Calculated properties

## amorphous HfO$_{2}$ with 6.7 OH/nm², H2O adsorbed on a full inhibitor layer of acetylacetone (enol) (bound by Hacac + OH* → C5H7O2* + H2O; 3.3 per nm²), slab cell with a surface area of 1.19 nm²
r2SCAN+rVV10 results
remark: one patch of a glass that a learned potential made
Δμ per cell on adsorption (positive for positive end outward): 0.03 e Å
zero-point energy correction to the adsorption energy: 0.10 eV
harmonic adsorption entropy at 250 °C and 1 bar: -145 J/(mol K)

## aqueous conversion of [Hf(NCS)(OH)3(H2O)2] (distorted octahedral, singlet, ligand bound by 1 N) to [Hf(NCS)(OH)3(H2O)3] (pentagonal bipyramidal, singlet, ligand bound by 1 N), balanced by liquid water; ligand, in any protonation state: thiocyanate
ωB97M-V/SMD//B3LYP-D4 with no outer waters results
remark: not checked against measurements
standard Gibbs free energy change at 25 °C: 27.8 kJ mol⁻¹